First-principles data

Compound, Symmetry, System, Method, Remark, Density of states within about 0.4 eV of the Fermi level [states/eV per atom]
Rh2NiIn3, P-3m1, -, HSE12s, -, 0.392
ZrPtAl, P6̄2c, "neutral Zr antisite on the Pt site (next to 6 Al and 3 Zr), 36-atom cell", DFT-HSE06, "doubtful: the average over energy may be far from the value at the Fermi level itself, and can even change the other way", 0.375